Simulation summary

compound, space group, system, method, remark, isotropic part of the ²⁵Mg hyperfine tensor [MHz], ²⁵Mg axial hyperfine parameter b (A∥ = a + 2b) [MHz]
cubic boron nitride, -, "magnesium-on-boron substitution paired with a carbon-on-nitrogen substitution (Mg_B–C_N), charge +1, spin 1/2, about C1 symmetry, nucleus: Mg with 3 N at 1.86 to 1.93 Å and 1 C at 1.92 Å, part of the defect, 1.93 Å from the atom with the most spin", r2SCAN on HSE06 geometries, probably depends on the cell's size; the isotropic part lacks core polarization, 5.74, -1.62
cubic magnesium oxide, "Fm-3m, #225", "missing magnesium atom paired with an aluminum-on-magnesium substitution (v_Mg–Al_Mg), charge +1, spin 1, about C2v symmetry, nucleus: Mg with 6 O at 2.01 to 2.23 Å, 2.23 Å from the atom with the most spin, mean of 2 alike", PBEsol on HSE06 geometries, the isotropic part lacks core polarization, 1.40, -0.26